{"formula": "NiNbAl2", "sg": "P4/mmm", "xc": "MS1", "near-Fermi-level density of states (DOS, window half-width ≈ 0.2 eV) [states/eV per atom]": 0.554, "average Fermi velocity [10⁵ m/s]": 4.090}
{"formula": "hexagonal Zr₄SbC₂As", "sg": "P6̄m2, No. 187", "xc": "r2SCAN+SOC", "remark": "doubtful: the average over energy may be far from the value at the Fermi level itself, and can even change the other way", "near-Fermi-level density of states (DOS, window half-width ≈ 0.2 eV) [states/eV per atom]": 0.517}
{"formula": "trigonal ordered Mg₀.₅Zn₀.₅CuGa", "sg": "P3̄m1, No. 164", "case": "on the lattice of MgIr2ZnGa2", "xc": "r2SCAN+SOC", "near-Fermi-level density of states (DOS, window half-width ≈ 0.2 eV) [states/eV per atom]": 0.250}
{"formula": "ZrNbSe4", "sg": "P2/m", "xc": "HSE06", "near-Fermi-level density of states (DOS, window half-width ≈ 0.2 eV) [states/eV per atom]": 0.368}
{"formula": "ZrNbGaC", "sg": "P-6m2", "xc": "PBEsol", "near-Fermi-level density of states (DOS, window half-width ≈ 0.2 eV) [states/eV per atom]": 0.341, "VRH shear modulus G [GPa]": 97.67, "E_Hill [GPa]": 244.9, "elastic tensor component C11 [GPa]": 288.9, "elastic tensor component C12 [GPa]": 105.9, "elastic tensor component C13 [GPa]": 111.5}
{"formula": "monoclinic PtAlF₆", "sg": "C2/m, No. 12", "xc": "rVV10", "remark": "doubtful: the average over energy may be far from the value at the Fermi level itself, and can even change the other way", "near-Fermi-level density of states (DOS, window half-width ≈ 0.2 eV) [states/eV per atom]": 0.682}
{"formula": "monoclinic Mo₃S₅Se", "sg": "Cm, No. 8", "xc": "HSE06", "near-Fermi-level density of states (DOS, window half-width ≈ 0.2 eV) [states/eV per atom]": 0.283}
{"formula": "tetragonal Ta₂Cu₃IrAl₂", "sg": "P4mm, No. 99", "xc": "HSE06", "near-Fermi-level density of states (DOS, window half-width ≈ 0.2 eV) [states/eV per atom]": 0.370}
{"formula": "trigonal GeSiC", "sg": "P3m1, No. 156", "case": "at 3 GPa", "xc": "r2SCAN+SOC", "near-Fermi-level density of states (DOS, window half-width ≈ 0.2 eV) [states/eV per atom]": 0.172}
{"formula": "SrMgAu2In2", "sg": "P-3m1", "xc": "AM05", "near-Fermi-level density of states (DOS, window half-width ≈ 0.2 eV) [states/eV per atom]": 0.389}
{"formula": "hexagonal diplatinum silicide", "xc": "r2SCAN", "near-Fermi-level density of states (DOS, window half-width ≈ 0.2 eV) [states/eV per atom]": 0.184}
{"formula": "hexagonal LaNiSb", "sg": "P6₃/mmc, No. 194", "xc": "optB88-vdW", "near-Fermi-level density of states (DOS, window half-width ≈ 0.2 eV) [states/eV per atom]": 0.471}